Calculated properties

When Cd at the In position (site 3 of 3) in AlGa3In3P7 [No. 160] (1/9 substitution) is calculated with r2SCAN+D4 (remark: doubtful), the cell spin magnetic moment is 0.001 Bohr magnetons and the maximum local spin moment is 0.000 Bohr magnetons.
We ran r2SCAN+D3(BJ) on the neutral H interstitial in W3TaS3Se5 [No. 156] (36-atom cell, chemical potentials of the pure elements) and found that its energy of formation is -0.76 eV.
When a slab model of the (010) surface of Rh3ScY2 (~14 Å thick ({110} of the parent cubic lattice), outermost Rh replaced by Co) is calculated with r2SCAN, the work function is 3.29 eV.
When the (10-10) surface of LiGaPb2O6 [P-31m] (4.7 Å film) is calculated with r2SCAN, the electron affinity χ is 5.65 eV.
When TiZr2Si2 [No. 127] is calculated with PBEsol, the formation energy per atom is -0.92 eV atom⁻¹.
We ran r2SCAN on ordered HgSe0.5Te0.5 [No. 122] and found that its lattice parameter a is 6.395 Å and its c lattice constant is 12.73 Å.
When a neutral Ti interstitial in Ta2O5 [Cmmm] (28-atom cell) is calculated with DD-r2SCANH, the calculated largest gap near E_F is 2.683 eV and the calculated E_gap (HOMO-LUMO) is 1.692 eV. When undoped Ta2O5 (phase not stated) is measured, the band gap is 4.0 eV.
When Mn at the Al position in w-AlN (1/36 substitution) is calculated with LDA, the cell spin magnetic moment is 4 Bohr magnetons and the maximum local spin moment is 3.662 Bohr magnetons.
When the (110) face of ordered MgS0.5Te0.5 [No. 122] (6.4 Å thick layer) is calculated with HSE06, the γ_surf is 0.47 J/m².
When a neutral missing Fe atom (site 3 of 6) in CoFe14Si [No. 65] (32-atom cell, chemical potentials of the pure elements) is calculated with r2SCAN, the energy of formation is 2.32 eV.
We ran PBEsol on Cu at the Zn position in defect chalcopyrite Ga2ZnSe4 (1/5 substitution) and found that its substitutional energy is 1.52 eV.
When Ni3CuCa4Si8 [No. 12] is calculated with r2SCAN, the cell volume per atom is 17.5 Å³/atom.
When a 2D slab of MoTe2 [No. 11] (2L) is calculated with HSE06+D3(BJ) (remark: doubtful: the average over energy may be far from the value at the Fermi level itself, and can even change the other way), the density of states within about 0.2 eV of the Fermi energy is 0.102 states/eV per atom.
We ran PBEsol on the (001) face of VCs2F4 [No. 139] (14.6 Å thick layer) (remark: not the ground state; doubtful: the k-mesh, or the interpolation on it, may be too coarse) and found that its net magnetization is 0.42 μB/atom.
We ran r2SCAN on a neutral missing Zn atom (site 2 of 2) in ordered Cd0.5Zn0.5Se [No. 160] (32-atom cell, chemical potentials of the pure elements) and found that its energy of formation is 3.62 eV.
When the (010) face of Ag3CaSr [No. 63] (13.9 Å thick layer) is calculated with PBEsol+D3(BJ) (remark: doubtful: it includes the strain energy of another functional's geometry), the γ_surf is 0.86 J/m².
We ran r2SCAN on Mo4VSi10 [No. 139] and found that its formation energy per atom is -0.45 eV atom⁻¹.
We ran PBEsol on the (100) face of AgDyTe2 [No. 113] (3.5 Å thick layer) and found that its mean distance to the closest neighbouring atom is 2.715 Å, its geometric slab thickness excluding atomic radii is 2.911 Å and its minimum atomic pair distance r_min is 2.599 Å.
When the (001) face of AlFe [No. 74] (16.3 Å thick layer) is calculated with r2SCAN, the work function is 4.40 eV.
We ran rVV10 on a 2D slab of GaYI4 [No. 12] (1L) and found that its valence band maximum below the vacuum level is 5.62 eV.
We ran HSE06 on Na2HgF4 [C2/m] and found that its formation energy per atom is -2.25 eV atom⁻¹.
When Pt at the Ge position in chalcopyrite ZnGeAs2 [No. 122] (1/8 substitution) is calculated with r2SCAN, the lattice parameter a is 5.695 Å, the c lattice constant is 11.08 Å, the average distance from the dopant site to its 4 nearest neighbors is 2.402 Å and the ΔV_atom/V_atom is -0.294 %.
We ran HSE12s+SOC on the (100) face of Rh2BaGeP [No. 107] (4.0 Å thick layer) (remark: doubtful) and found that its density of states within about 0.2 eV of the Fermi energy is 0.489 states/eV per atom.
We ran r2SCAN+D3(BJ) on the (100) surface of BaZnTiSe4 [P4/nbm] (8.1 Å film) and found that its electron affinity χ is 4.03 eV.
We ran PBEsol on Sc5SiS4 [No. 87] and found that its density of states within about 0.4 eV of the Fermi energy is 0.406 states/eV per atom, its polycrystalline shear modulus in the Voigt-Reuss-Hill approximation is 62.49 GPa, its VRH-averaged elastic modulus E is 155.6 GPa, its elastic constant C11 is 219.0 GPa, its elastic constant C12 is 53.36 GPa and its elastic constant C13 is 31.21 GPa.
We ran PBEsol on the (100) face of AuPd3 [No. 139] (5.9 Å thick layer) and found that its density of states within about 0.2 eV of the Fermi energy is 1.817 states/eV per atom.
We ran r2SCAN+rVV10 on Al4AgNi3 [No. 123] and found that its cell volume per atom is 12.7 Å³/atom.
We ran PBEsol on the (10-10) face of CaSb [No. 194] (12.3 Å thick layer) (remark: doubtful: the k-mesh, or the interpolation on it, may be too coarse) and found that its γ_surf is 0.52 J/m².
We ran PBEsol on Pb at the Ti position in AlTi3C [No. 166] (1/21 substitution) and found that its density of states within about 0.4 eV of the Fermi energy is 0.742 states/eV per atom.
When the (110) face of MoTi3N2 [No. 12] (11.3 Å thick layer) is calculated with r2SCAN, the work function is 3.34 eV.
We ran SevenNet-l3i5 (machine-learned potential) on NiCuSrP2 [No. 119] and found that its formation energy per atom is -0.66 eV atom⁻¹.
When a (10-10) film of RuCoCu (about 9 Å thick, with Ni for the outermost Cu) is calculated with HSE06, the density of states within about 0.2 eV of the Fermi energy is 0.355 states/eV per atom, the spin polarisation of the electronic states near the Fermi level is -18.64 % and the maximum local spin moment is 2.308 Bohr magnetons.